First-principles data

According to r²SCAN, Ca2NiIr2 (Immm) has a states at the Fermi level of 0.43 per eV per atom.
At the r²SCAN level, Y2MgCo2 (Immm) shows a states at the Fermi level of 0.55 per eV per atom.
At the r²SCAN level, Ca₂Cu₄SnGe₃ (P-4m2) shows a states at the Fermi level of 0.35 per eV per atom.
At the r²SCAN level, LaRhIn₄ (Cmcm) shows a states at the Fermi level of 0.35 per eV per atom.